DFT results

Task: estimate the r2SCAN on r2SCAN+rVV10 geometries result for a surface Ir atom (bonded to 9 Ir, and to C of the adsorbate; 0.2 Å above the adsorbate-free surface's top heavy atom) beside reacted Co(CO)3(NO) (split into C2CoNO3 (on Ir) and CO (on Ir)) on bare Ir(111) surface (at a coverage of 0.98/nm²) (remark: other products may be lower).
Answer: initial-state Bader charge of Ir (no core hole) 0.09 e and Bader charge of Ir with the core hole (hole charge included) -0.07 e